DFT results

compound  expt.  functional  lattice constant a [Å]  density [g/cm³]  mean distance to the nearest neighbour [Å]  mean distance from S to its 8 nearest neighbours [Å]
antifluorite Na2S  a = 6.53 Å (fluorite, X-ray diffraction), density 1.856 g/cm³ (293 K)  PBEsol  6.509  1.879  2.819  2.819